Calculated properties

Task: estimate the r2SCAN+rVV10 result for a-Si$_{29.1}$La$_{5.1}$O$_{65.8}$ (remark: a learned potential made the glass).
Answer: dens. 2.895 g cm⁻³, tensile modulus 64.5 GPa, average cation CN 4.34, mean bond distance 1.810 angstrom and formation energy E$_f$ -3.09 eV/atom

Q: What does a learned potential give for a-SiTe$_4$?
A: The dens. is 4.861 g cm⁻³, the total atom concentration is 27.18 atoms/nm³ and the average coordination is 2.525.

Task: estimate the r2SCAN+rVV10 result for a-Zn$_{27.8}$Zr$_{10.8}$Ga$_{4.8}$O$_{56.6}$ (remark: a learned potential made the glass).
Answer: dens. 5.404 g cm⁻³, tensile modulus 101 GPa, average cation CN 4.70, mean bond distance 2.012 angstrom and formation energy E$_f$ -2.27 eV/atom

Task: estimate the r2SCAN+rVV10 result for amorphous germanium-antimony-tellurium (24 at.% Ge, 41 at.% Sb and 35 at.% Te) (remark: a learned potential made the glass).
Answer: dens. 5.869 g cm⁻³, tensile modulus 31.1 GPa, mean coordination number ⟨r⟩ 3.03, mean bond distance 2.783 angstrom and formation energy E$_f$ 0.0767 eV/atom

Q: What does r2SCAN+rVV10 give for amorphous Al32Zn25P23B20 oxide (remark: a learned potential made the glass)?
A: The dens. is 3.110 g cm⁻³, the tensile modulus is 71.6 GPa, the average cation CN is 4.03, the mean bond distance is 1.720 angstrom and the formation energy E$_f$ is -2.56 eV/atom.

Q: What does r²SCAN give for zirconium-yttrium-magnesium metallic glass (53 at.% Zr, 25 at.% Y and 22 at.% Mg) (remark: a learned potential made the glass)?
A: The dens. is 4.949 g cm⁻³, the mean coordination number ⟨r⟩ is 12.2, the mean bond distance is 3.298 angstrom and the formation energy E$_f$ is 0.139 eV/atom.

Q: What does a learned potential give for amorphous germanium-silicon-selenium (19 at.% Ge, 7 at.% Si and 74 at.% Se)?
A: The dens. is 3.738 g cm⁻³, the total atom concentration is 30.33 atoms/nm³ and the average coordination is 2.524.

Task: estimate the r²SCAN result for amorphous Ni38Co30Fe20B12 (remark: a learned potential made the glass).
Answer: dens. 8.346 g cm⁻³, mean coordination number ⟨r⟩ 12.2, mean bond distance 2.452 angstrom and formation energy E$_f$ 0.0277 eV/atom

Task: estimate the r2SCAN+rVV10 result for a-Ti$_{15.2}$La$_{7.6}$Si$_{6.9}$Hf$_{4.8}$O$_{65.4}$ (remark: a learned potential made the glass).
Answer: dens. 4.977 g cm⁻³, tensile modulus 98.4 GPa, average cation CN 5.73, mean bond distance 2.090 angstrom and formation energy E$_f$ -3.43 eV/atom

Q: What does r2SCAN+rVV10 give for a-Hf$_{19.1}$Al$_{8.7}$Si$_7$O$_{65.2}$ (remark: a learned potential made the glass)?
A: The dens. is 6.705 g cm⁻³, the tensile modulus is 123 GPa, the average cation CN is 5.45, the mean bond distance is 1.974 angstrom and the formation energy E$_f$ is -3.43 eV/atom.

Q: What does r2SCAN+rVV10 give for a-Sn$_{17.7}$In$_{14.3}$W$_{2.8}$O$_{65.2}$ (remark: a learned potential made the glass)?
A: The dens. is 6.709 g cm⁻³, the tensile modulus is 106 GPa, the average cation CN is 5.77, the mean bond distance is 2.085 angstrom and the formation energy E$_f$ is -1.81 eV/atom.

Q: What does a learned potential give for a-Si$_{21.3}$Sr$_{20.5}$O$_{48.3}$N$_{9.9}$?
A: The dens. is 3.648 g cm⁻³, the total atom concentration is 66.48 atoms/nm³ and the average cation coordination is 5.39.

Task: estimate the r2SCAN+rVV10 result for amorphous Ta54Hf28Si18 oxide (remark: a learned potential made the glass).
Answer: dens. 6.924 g cm⁻³, tensile modulus 91.0 GPa, average cation CN 5.41, mean bond distance 1.953 angstrom and formation energy E$_f$ -3.17 eV/atom

Task: estimate the r2SCAN+rVV10 result for amorphous Si80Ca13B7 oxide (remark: a learned potential made the glass).
Answer: dens. 2.332 g cm⁻³, tensile modulus 60.2 GPa, average cation CN 4.17, mean bond distance 1.749 angstrom and formation energy E$_f$ -2.97 eV/atom

Q: What does r2SCAN+rVV10 give for a-Si$_{18.4}$Zr$_{8.3}$Al$_8$O$_{65.3}$ (remark: a learned potential made the glass)?
A: The dens. is 3.102 g cm⁻³, the tensile modulus is 84.4 GPa, the average cation CN is 4.52, the mean bond distance is 1.812 angstrom and the formation energy E$_f$ is -3.14 eV/atom.

Q: What does r2SCAN+rVV10 give for a-In$_{23.2}$Zn$_{10.6}$Sn$_{4.5}$Hf$_{2.4}$O$_{59.3}$ (remark: a learned potential made the glass)?
A: The dens. is 6.711 g cm⁻³, the tensile modulus is 100 GPa, the average cation CN is 5.32, the mean bond distance is 2.108 angstrom and the formation energy E$_f$ is -1.86 eV/atom.